Computed values

tetragonal CdZn3S4 in P4mm, #99 was studied in rev-vdW-DF2, where its enthalpy of formation equals -0.28 eV per atom.
Within LDA, a sheet of InSbSeTe2 (remark: doubtful) is found to have an E_vac − E_CBM of 4.61 eV.
BaNa2S2 in P-3m1 was studied in GGA-PBE, where its average volume per atom equals 27.4 Å³/atom.
Within r²SCAN, HfW2TaSi4 in Pm is found to have a density of 11.56 g/cm^3, an average distance from each atom to its closest neighbor of 2.518 angstrom, a unit-cell parameter a of 6.088 angstrom, a b-axis length of 4.056 angstrom, a c lattice constant of 9.768 angstrom and an interaxial angle β in the conventional cell of 90.93 degrees.
LaBi2O4Cl in P4/mmm was studied in GGA-PBEsol, where its electron effective mass m* equals 0.27 m_0.
Within GGA-PBEsol, a sheet of Zr2TeS2Se is found to have an average distance from each atom to its closest neighbor of 2.612 angstrom, a vertical height h between the lowest and highest atoms of 3.474 angstrom, a unit-cell parameter a of 3.713 angstrom, a b-axis length of 6.444 angstrom and an average distance from the Zr site to its 6 nearest neighbors of 2.665 angstrom.
tetragonal TiCrC2 in P4/mmm, #123 (on the lattice of TiNbC2) was studied in PET-OMat-S (machine-learned potential), where its frequency of the lowest Γ-point optical mode (negative values denote imaginary frequencies) equals -122.0 cm^-1.
Ga3PAs2 in Imm2 (on the lattice of Ga3PSb2) was studied in GGA-PBE, where its average distance from each atom to its closest neighbor equals 2.551 angstrom and its average distance from the As site to its 4 nearest neighbors equals 2.614 angstrom.
B3NP2 in Imm2 (+3% biaxial strain in the (100) plane, other dimensions held) was studied in HSE06@PBE, where its computed electronic band gap equals 1.41 eV.
orthorhombic Ta3Nb2N5 in Amm2, #38 was studied in PET-OMAD-S (machine-learned potential), where its bulk elastic modulus equals 308 GPa.
Within GFN1-xTB (tight binding), Ge6Si5C in P3m1 (-0.8% biaxial strain in the (11-20) plane) is found to have a computed electronic band gap of 0.00 eV.
hexagonal RbInSiO4 in P6_3, #173 was studied in r²SCAN (remark: doubtful), where its hole effective mass mh* harmonically averaged over directions equals 4.410 m_0.